Computed values

Calculations on hexagonal TiS2 in P63mc (+0.8% equibiaxial strain in (0001)) with HSE06+D3(BJ) yield a calculated direct band gap of 1.098 eV, a strain energy of 1.661 meV per atom and a mean in-plane stress σ∥ (positive = tensile) of 1.623 GPa.